Simulation summary

According to PBEsol, ordered In0.5Ga0.5As0.5Sb0.5 in P21/m, no. 11 (fixed InGaPSb cell) has a near-Fermi-level density of states (DOS, window half-width ≈ 0.2 eV) of 0.381 states/eV per atom.

According to PET-OMat-S (machine-learned potential), HfRuRhGa in F-43m, no. 216 has a Voigt–Reuss–Hill shear modulus of 94.27 GPa, a polycrystalline Young's modulus (Hill) of 242.9 GPa, an elastic tensor component C11 of 316.1 GPa, an elastic tensor component C12 of 128.8 GPa, an elastic tensor component C44 of 94.67 GPa and a VRH Poisson's ratio of 0.288.

According to r2SCAN, CsAg2Cl3 in Immm, no. 71 has a cell volume per atom of 28.4 Å^3/atom.

At the r2SCAN+rVV10 level, RbPbTlBr6 in P312, no. 149 (+1.5% equibiaxial strain in (11-20), other strain components zero) shows a theoretical smallest direct gap of 1.895 eV.

At the PBEsol level, Al3NP2 in P3m1, no. 156 ((0001) in-plane biaxial strain of -2%) shows an E_strain of 8.681 meV per atom and an average in-plane normal stress (+ tensile, − compressive) of -4.229 GPa.

At the optB88-vdW level, CaNbNO2 in I4cm shows a cell volume per atom of 12.7 Å^3/atom.

At the HSE06+D3(BJ) level, gray As in R-3m shows a theoretical bandgap of 0.00 eV. Experiment gives As (grey amorphous) a band gap of 1.2 eV (300 K).

According to HSE06, Mg4CdO5 in C2/m has a theoretical smallest direct gap of 4.835 eV.